Simulation summary

MACE-MPA-0 (machine-learned potential) run on Ir4 Ni1 Pd1 (Amm2, orthorhombic) (remark: without LO-TO splitting) finished: highest zone-center phonon = 190 cm⁻¹
MACE-MPA-0 (machine-learned potential) run on Sr3Mg2P4 (C2/m) (remark: without LO-TO splitting) finished: highest zone-center phonon = 369 cm⁻¹
PET-OMat-S (machine-learned potential) run on USb (P63/mmc), started as wurtzite (remark: without LO-TO splitting) finished: highest zone-center phonon = 141 cm⁻¹
SevenNet-0 (machine-learned potential) run on Al2 Cu3 Ir2 Nb1 (P3m1, trigonal) (remark: without LO-TO splitting) finished: highest zone-center phonon = 352 cm⁻¹
MACE-MPA-0 (machine-learned potential) run on Cd1 Ru3 Ta8 (P4/mmm, tetragonal) (remark: without LO-TO splitting) finished: highest zone-center phonon = 180 cm⁻¹
rVV10 run on Bi1 Cu1 Sb1 (I4mm, tetragonal) (remark: without LO-TO splitting) finished: highest zone-center phonon = 100 cm⁻¹
PET-OMat-S (machine-learned potential) run on Y3Au2Cu3 (P-62m) (remark: without LO-TO splitting) finished: highest zone-center phonon = 179 cm⁻¹
SevenNet-l3i5 (machine-learned potential) run on Ga1 Ni5 P1 (P4/mmm, tetragonal) (remark: without LO-TO splitting) finished: highest zone-center phonon = 361 cm⁻¹
MACE-MPA-0 (machine-learned potential) run on Co3 Cu3 Sn2 (Pm, monoclinic) (remark: doubtful: it relaxed to a cell whose proportions differ from the given one's by over 8%; without LO-TO splitting) finished: highest zone-center phonon = 234 cm⁻¹
PBEsol run on Hf1 Pb1 Rh1 (Pnma, orthorhombic) (remark: without LO-TO splitting) finished: highest zone-center phonon = 182 cm⁻¹
PET-OMAD-S (machine-learned potential) run on ordered Ga0.6Al0.4P0.8Sb0.2 (Imm2, orthorhombic) (remark: without LO-TO splitting) finished: highest zone-center phonon = 431 cm⁻¹
PBEsol run on Ag1 Ga1 Mg2 Se1 Te3 (Cm, monoclinic) (remark: without LO-TO splitting) finished: highest zone-center phonon = 276 cm⁻¹
PBEsol run on Bi1 H1 Pb1 Zn1 (P3m1, trigonal) (remark: without LO-TO splitting) finished: highest zone-center phonon = 1293 cm⁻¹
PET-OMAD-S (machine-learned potential) run on Cu2HfS2Se (C2/m) (remark: without LO-TO splitting) finished: highest zone-center phonon = 349 cm⁻¹
PET-MAD-S 1.6 (machine-learned potential) run on Cu4 Pb1 S4 Se2 Sn1 (Cm, monoclinic) (remark: without LO-TO splitting) finished: highest zone-center phonon = 311 cm⁻¹
rVV10 run on Pt1 S4 Sn1 (P2/m, monoclinic) (remark: without LO-TO splitting) finished: highest zone-center phonon = 316 cm⁻¹
EAM (force field) run on Ti6Co5Cu (Immm) (remark: without LO-TO splitting) finished: highest zone-center phonon = 299 cm⁻¹
PET-MAD-S 1.6 (machine-learned potential) run on ordered Cs0.5Rb1.5PBr5 (Pmm2, orthorhombic) (remark: without LO-TO splitting) finished: highest zone-center phonon = 379 cm⁻¹
PET-OMat-S (machine-learned potential) run on Fe4Co3Pt2 (Imm2) (remark: without LO-TO splitting) finished: highest zone-center phonon = 260 cm⁻¹
PET-OMAD-S (machine-learned potential) run on Rb2SrCdAs2 (P-4m2) (remark: without LO-TO splitting) finished: highest zone-center phonon = 192 cm⁻¹
PET-MAD-S 1.6+D3(BJ) (machine-learned potential) run on Br3 F1 H2 Sc2 (P3m1, trigonal) (remark: without LO-TO splitting) finished: highest zone-center phonon = 1195 cm⁻¹
EAM (force field) run on TiPt2Al (P4/mmm), -3% biaxial strain in the (001) plane, other dimensions held (remark: doubtful: it relaxed to a cell whose proportions differ from the given one's by over 8%; without LO-TO splitting) finished: highest zone-center phonon = 306 cm⁻¹
r2SCAN run on Ag2MgSiSeTe3 (Cm) (remark: without LO-TO splitting) finished: highest zone-center phonon = 372 cm⁻¹
PBEsol run on Cr1 Mo1 V4 (Cmmm, orthorhombic) (remark: without LO-TO splitting) finished: highest zone-center phonon = 311 cm⁻¹